Computed values

According to HSEsol+SOC, Zn2InHgAl2 (P4mm) (remark: doubtful: it includes the strain energy of another functional's geometry) has an energy of mixing ΔE_mix (reference states: ZnInAl and ZnHgAl, both in space group P4/nmm) of 1.369 meV per atom.